{"formula": "CaCO3", "sg": "Pnma, no. 62", "experiment": "formation enthalpy -1207.1 kJ/mol (aragonite, 298 K)", "xc": "MACE-MPA-0 (machine-learned potential)", "energy of formation [eV/atom]": -2.45}